Computed values

With r2SCAN meta-GGA, we obtain for tetragonal FeRuIr2 (No. 123) a maximum ρλ over the transport axes of 21.1 ×10⁻¹⁶ Ω m².